First-principles data

crystal; space group; case; method; calculated band gap [eV]
tetragonal La4InSnGe4; P4/m; -; HSE; 0.0
rhombohedral Zr2PbB; R-3m; -; HSE; 0.0
monoclinic Cu2In3Bi2; C2/m; on the lattice of Cu2In3Sn2; HSE12; 0.0
Cs2Ca2PAs; I-4m2; -; vdW-DF-cx; 1.6
monoclinic ordered CdSe0.5Te0.5; Cm; on the lattice of Sn2SeTe; HSE; 1.4
monoclinic NiRh7Pd2; C2; +0.8% biaxial strain in the (001) plane; HSE; 0.0
K2PdF3Cl; Amm2; -; GGA-PBEsol; 1.3
K2CaPbI6; Fm-3m; on the lattice of K2CaPbBr6; DSH; 4.5